DFT results

| crystal | space group | theory | mean Bader basin volume (W) [Å³] | mean Bader basin volume (Mo) [Å³] | mean Bader basin volume (C) [Å³] |
|---|---|---|---|---|---|
| WMoC | P21/c | r²SCAN | 14.4 | 13.7 | 9.2 |